{"formula": "TS(SiH2I2 + SiH2Cl2 → SiH2ISiHCl2 + HI, gas-phase silylation)", "case": "via the spin-singlet route", "xc": "ωB97X-D3(BJ)", "modulus of the imaginary frequency ω‡ [cm-1]": 812, "additional inter-reactant Si–H bond distance [angstrom]": 1.65, "Si-H Mayer bond order (extra bond between the reactants)": 0.34, "Hirshfeld charge of the first reactant fragment [e]": -0.15}
{"formula": "second transition state in the aqueous cleavage of the In-O bond of [In(OH)3-OSi(OH)3]⁻ (a cluster model of a silicate of In) by HCl", "case": "3 further explicit waters, etchant at 1 mol/L, its parts already together, a path on which the metal first binds the new group; at this point: 2 H transfers", "xc": "B3LYP-D4/C-PCM", "modulus of the imaginary frequency ω_i [cm-1]": 1135}
{"formula": "transition state of the gas-phase insertion Ti(CH3)2Cp2 + SiCl2 → Ti(SiCl2CH3)(CH3)Cp2", "case": "via the spin-singlet route", "xc": "ωB97X-D3(BJ)", "modulus of the imaginary frequency ω‡ [cm-1]": 51, "Hirshfeld charge of the first reactant fragment [e]": 0.03}
{"formula": "transition state of the gas-phase protolysis Pt(CH3O)(MeCp)(CH3)2 + CH3OH → Pt(CH3O)2(MeCp)(CH3) + CH4", "case": "via the spin-singlet route", "xc": "ωB97X-D3(BJ)", "modulus of the imaginary frequency ω‡ [cm-1]": 1013, "additional inter-reactant Pt–H bond distance [angstrom]": 1.85, "Pt-H Mayer bond order (extra bond between the reactants)": 0.14, "Hirshfeld charge of the first reactant fragment [e]": 0.17}